DFT results

Ti on the Al sublattice at the Σ5 (310)[001] symmetric tilt GB of Cu3Au-type Al3Sc, most favorable segregation site, 1 solute per 1.06 nm²; DFT (r2SCAN); shortest Ti-Al distance from the solute: 2.62 Å; shortest Ti-Sc distance from the solute: 3.11 Å; Bader charge of the Ti solute: 0.62 e; Hirshfeld magnetic moment of the Ti solute: 0.45 μB; Voronoi volume of the Ti solute: 16.5 Å³